| Compound | Space group | System | Functional | Result |
|---|---|---|---|---|
| ordered Mg0.25Hg0.25Zn0.5Te | P-4m2, tetragonal | -1.5% uniaxial strain along [100] | DFT (PBE) | mh* (harmonic average over directions) 0.168 mₑ; strain energy per atom 1.081 meV/atom; σ (uniaxial, tension positive) -0.716 GPa |
| ordered Rb0.5Na0.5Au3S2 | Cm, monoclinic | - | DFT (PBE) | density 7.154 g/cm^3; ⟨dNN⟩ 2.466 Å; lattice parameter along the a axis 18.83 Å; unit-cell parameter b 4.449 Å; lattice parameter c 8.533 Å; lattice angle β of the conventional cell 112.9 deg |
| FeB-type titanium monosilicide | - | +2.4% biaxial strain in the (100) plane, other dimensions held | PET-OMAD-S (machine-learned potential) | strain energy per atom 18.13 meV/atom; mean in-plane normal stress in the tension-positive convention 7.828 GPa |
| SrSc2TiO6 | P4/mmm, tetragonal | - | rigid-ion Morse (force field) | frequency of the lowest Γ-point optical mode (negative values denote imaginary frequencies) -262.4 cm⁻¹ |
| RbScNb2O6 | I-42m, tetragonal | - | MACE-MPA-0 (machine-learned potential) | ΔHf -2.57 eV/atom |
| ScBi2AlO6 | P-6m2 | - | DFT (r2SCAN) | elastic-constant Debye temperature TD 366.7 K |
| lanthanum tantalate (LaTaO4) | Cmc2_1, orthorhombic | - | DFT (r2SCAN) | me* 1.51 mₑ |
| Li4AuInSn2 | R-3m, rhombohedral | - | DFT (PBE) | V/N 18.3 Å^3/atom |
| InAlPAs | Pmm2 | at 0.5 GPa | WC | theoretical Eg 1.12 eV |
| Mn2ZnAl | P4/mmm, tetragonal | -0.8% uniaxial strain along [001] | DFT (PBEsol) | mean transverse strain ε_trans 0.278 % |
| WTeMo2O12 | P4, tetragonal | - | DFT (PBE) | theoretical direct gap Eg,dir 0.754 eV |
| ordered Ga0.5Al0.5Se0.5S0.5 | P3m1, trigonal | +1.2% biaxial strain in the (0001) plane | MACE-MPA-0+D3(BJ) (machine-learned potential) | V/N 23.5 Å^3/atom |